Calculated properties

| formula | system | functional | remark | result |
|---|---|---|---|---|
| bare Ru(10-10) | etch step XeF2(g) → F (on 1 Ru) + XeF (on 2 Ru) (XeF2 breaking its Xe-F bond), 0.92 nm² cell | r²SCAN+rVV10 | not checked against measurements; its electronic state is in doubt; r2SCAN+rVV10's magnetism here may be an artefact | reaction energy with the separated reactants as the zero of energy -3.11 eV |
| (100)-oriented Si$_{0.5}$Ge$_{0.5}$ with a 2×1 surface whose dimer atoms each carry one Cl | etch step (*Si)SiCl3 → *SiCl + SiCl2(g) (SiCl2 leaving; once the site has reacted with 2 HCl), at the Si whose 2.04 Å and 2.38 Å bonds rupture, initially bound to Cl at 2.04, 2.04 and 2.04 Å and to Si at 2.38 Å, lateral cell area 1.22 nm² | RPBE//r²SCAN+rVV10 | r2SCAN+rVV10 missed its lab check on desorption; includes the strain of a crowded layer; may include the relief of strain in an etched pit; one random arrangement of the alloy | net energy change of the reaction ending in isolated products 0.05 eV; desorption energy of the gas-phase product -0.41 eV |
| dissociation of adsorbed cyclo[C(CHCH$_{3}$)CHCHCHCH] into cyclo[C(CHCH$_{2}$)CHCHCHCH]* and H* on Rh(100) | - | optB88-vdW//rev-vdW-DF2 | not checked against measurements | ΔE of reaction with adsorbates at infinite separation -0.26 eV |
| WO$_{3}$ glass | reaction W-O + NH3 → W-NH2 + H-O of one molecule with one W-O bond, mean value for 3 representative bonds | rev-vdW-DF2 on r²SCAN+rVV10 geometries | the same calculation in r2SCAN+rVV10 missed its lab check on reaction energies; a learned potential made the glass; its cells are open ones, with large voids; the search is unsure in glasses with a metal; at some sites the attacked bond doesn't fully break | overall reaction energy from the free gas molecule and guest-free glass to the product (negative if downhill) -0.04 eV |